Simulation summary

According to RPBE + transition-state theory with a kT/h prefactor, a Si dangling bond (backed by three Si, a centre of the Pb family) near the interface of SiO2 on fully strained Si0.75Ge0.25(110) (a∥ = a_Si) (0.7 Å into the Si0.75Ge0.25 from interface 2, total charge 0, reaction: Si• + H2 → Si-H + H) (remark: one path at one site in one model; the released atom ends up bonded, not free; the same calculation in HSE06 missed its lab check) has a log10 of the zero-point-corrected forward rate per second (at 125 °C) of 3.4, a log10 of the zero-point-corrected forward rate per second (at 400 °C) of 7.5, a log10 of the zero-point-corrected reverse rate per second (at 125 °C) of 6.4 and a log10 of the zero-point-corrected reverse rate per second (at 400 °C) of 9.3.
According to RPBE + transition-state theory with a kT/h prefactor, an N dangling bond (backed by two Si) near the interface of Si4O5N2 on Si(001) (3.7 Å into the amorphous Si4O5N2 from interface 2, total charge 0, reaction: N-H → bare N + H on a nearby anion) (remark: one path at one site in one model; not checked against measurements) has a log10 of the zero-point-corrected forward rate per second (at 125 °C) of -20.6, a log10 of the zero-point-corrected forward rate per second (at 400 °C) of -6.7, a log10 of the zero-point-corrected reverse rate per second (at 125 °C) of 10.6 and a log10 of the zero-point-corrected reverse rate per second (at 400 °C) of 11.8.
According to RPBE + transition-state theory with a kT/h prefactor, a C dangling bond back-bonded to three Si atoms near the interface of SiO2 on the polar faces of 4H-SiC (model 2) (0.8 Å into the 4H-SiC from interface 2, the C face, (000-1), of 4H-SiC against SiO2, total charge 0, reaction: C• + H2 → C-H + H) (remark: one path at one site in one model; the same calculation in HSE06 missed its lab check) has a log10 of the zero-point-corrected forward rate per second (at 125 °C) of 0.7, a log10 of the zero-point-corrected forward rate per second (at 400 °C) of 5.9, a log10 of the zero-point-corrected reverse rate per second (at 125 °C) of 3.5 and a log10 of the zero-point-corrected reverse rate per second (at 400 °C) of 7.6.
According to r2SCAN + transition-state theory with a kT/h prefactor, O vacancy near the amorphous HfO2/amorphous InGaZnO4 interface (2.4 Å into the amorphous InGaZnO4 from interface 1, total charge +2, reaction: H in the O vacancy + H on a nearby anion → the vacancy + H2) (remark: one path at one site in one model; not checked against measurements) has a log10 of the zero-point-corrected forward rate per second (at 125 °C) of 3.0, a log10 of the zero-point-corrected forward rate per second (at 400 °C) of 7.3, a log10 of the zero-point-corrected reverse rate per second (at 125 °C) of 4.9 and a log10 of the zero-point-corrected reverse rate per second (at 400 °C) of 8.4.
According to r2SCAN + transition-state theory with a kT/h prefactor, a normal Si-Si bond close to the Si(001)/SiO2 interface in model 3 (1.6 Å into the Si from interface 1, total charge 0, reaction: Si-Si + H2 → Si-H + H-Si) (remark: one path at one site in one model; the reactants have a lower arrangement; not checked against measurements) has a log10 of the zero-point-corrected forward rate per second (at 125 °C) of -6.0 and a log10 of the zero-point-corrected forward rate per second (at 400 °C) of 1.9.
At the HISS + transition-state theory with a kT/h prefactor level, an O vacancy near the o-Hf0.5Zr0.5O2(100)/a-SiO2 interface (5.0 Å into the amorphous SiO2 from interface 1, total charge 0, reaction: Si-Si + H2O → Si-OH + H-Si) (remark: one path at one site in one model; may include a change elsewhere in the stack; the start differs between HSE06 and r2SCAN; not checked against measurements) shows a log10 of the zero-point-corrected forward rate per second (at 125 °C) of -6.1 and a log10 of the zero-point-corrected forward rate per second (at 400 °C) of 1.9.
According to r2SCAN + transition-state theory with a kT/h prefactor, an As dangling bond with two Ga and one Al back bonds near the interface between Al2O3 and As-terminated GaAs(001) (1.0 Å into the GaAs from interface 2, the lower As-terminated (001) face of GaAs against Al2O3, total charge 0, reaction: As• + H2 → As-H + H) (remark: one path at one site in one model; the released atom ends up bonded, not free; not checked against measurements) has a log10 of the zero-point-corrected forward rate per second (at 125 °C) of 7.6 and a log10 of the zero-point-corrected forward rate per second (at 400 °C) of 10.0.
At the r2SCAN+rVV10 + transition-state theory with a kT/h prefactor level, silicon dangling bond with two Si neighbors and one O neighbor, near the interface between Si(001) and HfO2 (0.4 Å into the Si from interface 1, the upper (001) face of Si against HfO2, total charge 0, reaction: Si• + H2 → Si-H + H) (remark: one path at one site in one model; the released atom ends up bonded, not free; the same calculation in HSE06 missed its lab check) shows a log10 of the zero-point-corrected forward rate per second (at 125 °C) of 5.6 and a log10 of the zero-point-corrected forward rate per second (at 400 °C) of 8.8.